DFT results

As dangling bond (backed by one Al, one Ga and one In) with Se in place of the As near the interface of Al2O3 on As-terminated In0.5Ga0.5As(001), depth 1.1 Å in the In0.5Ga0.5As, upper As-terminated (001) face against Al2O3, interface 1
functional: HISS
remark: one site in one model; not checked against measurements
passivation reaction energy (negative if exothermic) exchanging atoms with trigonal Se and grey As (Fermi level at mid-gap of In0.5Ga0.5As): -1.08 eV